Simulation summary

We ran DFT-r2SCAN on LiYSc4S8 [R3m] and found that its nearest-neighbour bond length d(Li–S) is 2.46 Å, its nearest-neighbour bond length d(Sc–S) is 2.46 Å and its nearest-neighbour bond length d(Y–S) is 2.68 Å.
When Ba2MgPd4In3 [P-4m2] is calculated with DFT-r2SCAN, the DOS(EF) is 0.55 per eV per atom.
We ran DFT-r2SCAN on Ta3C [R-3m] and found that its interband imaginary permittivity ε″ at 0.5 eV is 60, its interband imaginary permittivity ε″ at 0.75 eV is 64, its interband imaginary permittivity ε″ at 1 eV is 40, its interband imaginary permittivity ε″ at 1.25 eV is 31, its interband imaginary permittivity ε″ at 1.5 eV is 25 and its interband imaginary permittivity ε″ at 2 eV is 18.
When BaIr2As2 [C2/c] is calculated with DFT-r2SCAN, the DOS(EF) is 0.30 per eV per atom.
We ran DFT-HSE06 on Ag5BiS5 [C2/m] and found that its calculated fundamental gap including spin–orbit effects is 0.00 eV.
We ran DFT-r2SCAN on Sr2TaNiS5 [P2_1] and found that its number of 3d electrons per nickel atom in filled states is 8.6, its DOS-weighted average of E − E_VBM over occupied Ni 3d states is -2.19 eV, its number of 5d electrons per tantalum atom in filled states is 3.6, its number of 3p electrons per sulfur atom in filled states is 4.9 and its DOS-weighted average of E − E_VBM over occupied S 3p states is -3.00 eV.
When AuInSn [Pnma] is calculated with DFT-r2SCAN, the nearest-neighbour bond length d(Au–Sn) is 2.85 Å and the nearest-neighbour bond length d(Au–In) is 2.87 Å.
We ran r2SCAN+U shifted to the HSE06 gap on RbCr(C2O4)2·2H2O [C2/m] and found that its long-wavelength refractive index is 1.58, its electronic contribution to the dielectric constant is 2.49, its 589 nm refractive index is 1.60, its optical birefringence (λ → ∞) is 0.308, its refractive-index anisotropy at 589 nm is 0.332 and its V-number is 43.
When TaWFe4 [F-43m] is calculated with DFT-r2SCAN, the λ_dip (reflectance) is 700 nm and the reflectivity at the bottom of the spectral dip is 56 %.
When Sb-121 Mossbauer data on La2Ni4BiSb3 [P-4m2] is calculated with DFT-r2SCAN, the site-averaged isomer shift δIS (rel. to InSb) is 1.58 mm/s.
We ran r2SCAN+rVV10 on CaPdBi2 [Cmcm] and found that its ΔHf is -0.56 eV atom⁻¹.
When Rb4Zn2SnGe [Amm2] is calculated with DFT-r2SCAN, the E above hull is 0.0 meV atom⁻¹, the cohesion energy is 1.84 eV atom⁻¹, the mass density is 3.71 g cm⁻³ and the formation enthalpy with spin-orbit coupling is -0.210 eV atom⁻¹.